{"compound": "H-decorated V_Si near the Si₃N₄/Si(001) interface", "system": "3.8 Å deep in Si, measured from interface 1", "method": "HISS", "remark": "one site in one model; a broken-symmetry spin state; the same calculation in HSE06 missed its lab check", "transition level above valence band of Si (0/-1) [eV]": 1.05}
{"compound": "V_O near the HfSiO₄/Si(001) interface", "system": "lower Si(001)/HfSiO₄ interface (no. 2), 7.4 Å into the amorphous HfSiO₄, site bonded to 1 Hf + 1 Si", "method": "r²SCAN", "remark": "one site in one model; a metastable level in HSE06; not converged with the cell's size; a lower structure may be missing; the same calculation in HSE06 missed its lab check", "transition level above valence band of Si (+2/+1) [eV]": 0.14}